Simulation summary

formula; space group; theory; remark; ΔE_f [eV per atom]
rhombohedral CdIn4As4S; R3m; PBE+D3(BJ); doubtful: it includes the strain energy of another functional's geometry; -0.24
trigonal V2Mo2S5Se3; P3m1; PBE+D3(BJ); -; -0.88
tetragonal Pb2TiNbO6; P4/mmm; DFT (PBEsol); doubtful: it includes the strain energy of another functional's geometry; -2.21
BaSrHf2O6; Cmmm; DFT (PBEsol); -; -3.47
ZrSi2C2Sn; P3m1; DFT-LDA; doubtful: it includes the strain energy of another functional's geometry; 0.07
orthorhombic InB2N3; Cmcm; DFT-LDA; doubtful: it includes the strain energy of another functional's geometry; -0.58
trigonal Mo2STe3; P-3m1; rev-vdW-DF2; -; -0.40
SnGeTeSe; Cm; SevenNet-0 (machine-learned potential); -; -0.27